Task: estimate the DFT (PBE) result for NaBiS2 (sodium bismuth disulfide) in R-3m, #166.
Answer: enthalpy of formation -0.76 eV per atom

Q: What does DFT (r2SCAN) give for beta-yttrium trialuminide in R-3m, #166?
A: The compression modulus is 77 GPa.

Task: estimate the DFT (PBE) result for K3PO4 in Cmc21.
Answer: enthalpy of formation -2.16 eV per atom
When K3PO4 (Pnma) is measured, the formation enthalpy is -1950.2 kJ/mol (298.15 K).

Task: estimate the DFT (r2SCAN) result for CsFe2(PO4)2 in I-42m, #121.
Answer: enthalpy of formation -2.15 eV per atom

Task: estimate the r2SCAN+rVV10 result for La2Os2I in P63/mmc, #194.
Answer: magnetic moment per atom 0.04 μB/atom

Task: estimate the DFT (r2SCAN) result for Ta3Co3C in Fd-3m, #227.
Answer: enthalpy of formation -0.30 eV per atom

Q: What does DFT (PBE) give for Sm2MgSi2 in P4/mbm, #127 (remark: 4f levels left out)?
A: The calculated E_g is 0.00 eV.

Task: estimate the r2SCAN+D4 result for BiF5 in Immm.
Answer: mass per unit volume 4.53 g/cm³
In the lab, BiF5 (I4/m) shows a density of 5400 kg/m³ (298 K).